First-principles data

[DFT (PBEsol)] Zn2PBr, isolated sheet, +1.5% uniaxial strain along the shortest lattice vector, other dimensions fixed (remark: doubtful): electron affinity = 4.09 eV
[DFT (LDA)] GeBiSbS4, sheet, +0.5% biaxial strain in its plane (remark: doubtful): electron affinity = 5.11 eV
[DFT (PBEsol)] Cs2Se, isolated sheet: electron affinity = 0.96 eV
[hybrid DFT (HSE06)] GeSb2SeTe3, isolated sheet, uniaxially strained by -0.5% along a shortest lattice vector (remark: doubtful): electron affinity = 4.62 eV